First-principles data

Task: estimate the PBE result for Cu<sub>3</sub>ZnSSe<sub>3</sub> in Pm, No. 6.
Answer: density of states within about 0.2 eV of the Fermi level 0.752 states/eV per atom

Q: What does MACE-MPA-0+D3(BJ) (machine-learned potential) give for indium gallium nitride (InGa<sub>2</sub>N<sub>3</sub>) in Imm2, No. 44?
A: The bulk modulus is 147 GPa.

Q: What does HSE06@PBE give for Tl2ClI in R-3m?
A: The calculated smallest direct gap is 2.197 eV.

Task: estimate the LDA result for rubidium zirconium iron arsenide (RbZrFeAs<sub>2</sub>) in I-4m2, No. 119 (FM).
Answer: net magnetic moment 0.6 μB/atom